Calculated properties

| compound | space group | case | theory | remark | result |
|---|---|---|---|---|---|
| rhombohedral LaAlO3 | R-3c | N on O's site next to a vacancy of Al, charge +1, C1 symmetry, local vibrational mode: the highest of 2, mainly a stretch of O-N | PBEsol at r2SCAN's lattice | its lab check passed, but had no case like this | harmonic wavenumber 1100 cm-1 |
| cubic Sc2O3 | Ia-3 | N on O's site next to a vacancy of Sc, charge +4, C1 symmetry, local vibrational mode: the 3rd highest of 5 found about its light atoms, mostly of atoms other than the defect's N | RPBE at r2SCAN's lattice | its lab check passed, but had no case like this | harmonic wavenumber 1033 cm-1 |
| hydroxylated m-HfO2(001) surface at a bridging OH coverage of 7.6 nm⁻² | - | band of the Hf-O stretch of O bonded to three Hf (mixed with the antisymmetric Hf-O stretch of O bonded to three Hf; the lower in wavenumber of 2 such; one mode per cell) at the reacting site after the step O-H* + O-HfCl3* → (O)2HfCl2* + HCl (earlier: HfCl4 binds at O-H and loses Cl as HCl; one surface proton had also moved), cell area 1.1 nm² | r2SCAN+rVV10 | such values missed their lab check in r2SCAN+rVV10; the product may have lower forms; less sure, as it couples to atoms that were held | harmonic wavenumber 412 cm-1 |
| α-cristobalite SiO2(101) with 4.9 single silanols per nm² | - | band of the bend of OH bonded to Si (mixed with the Si-O stretch of OH bonded to Si; motion of the slab's own bonds; one mode per cell) at the reacting site before the step O-SiMe3* + SiH2Cl2 → O-SiH2Cl* + SiMe3Cl (earlier: SiMe3(NMe2) binds at O-H and loses NMe2 as HNMe2), 1.6 nm² cell | GGA-PBEsol | such values missed their lab check in r2SCAN+rVV10 | harmonic wavenumber 988 cm-1 |
| bare Al(111) | - | band of the C-C stretch of CH bonded to two C (mixed with the bend of CH bonded to two C; the 3rd highest in wavenumber of 4 such; one mode per cell) at the reacting site after the step RuCp2 → Ru(C5H5)* + C5H5*, 1.1 nm² cell | r2SCAN+rVV10 | such values missed their lab check in r2SCAN+rVV10; the product may have lower forms | harmonic wavenumber 1131 cm-1; harmonic wavenumber with D in place of H 1068 cm-1 |
| zincite (ZnO) | - | Cu at the Zn position adjacent to an interstitial Li atom, charge 0, Cs symmetry, local vibrational mode: the 2nd highest of 7 | HSE06 at r2SCAN's lattice | its lab check passed, but had no case like this | harmonic wavenumber 655 cm-1 |
| bare W(110) | - | band of the skeletal bend at W bonded to S and 10 W (mixed with the skeletal bend at S bonded to C and three W; W-S stretch of S bonded to C and three W; one mode per cell) at the reacting site after the step EtSH → SEt* + H* (EtSH dissociates at a bond to H), 1.1 nm² cell | GGA-PBEsol | such values missed their lab check in r2SCAN+rVV10; the product may have lower forms | harmonic wavenumber 380 cm-1 |
| clean Mo(110) | - | band of the skeletal bend at CH bonded to two C and three Mo (the highest in wavenumber of 5 such; one mode per cell) at the reacting site after the step Pt(MeCp)Me3 → Pt(MeCp)Me2* + Me*, cell area 1.1 nm² | r2SCAN+rVV10 | such values missed their lab check in r2SCAN+rVV10; other bonds also changed, which the equation doesn't show; the product may have lower forms | harmonic wavenumber 679 cm-1 |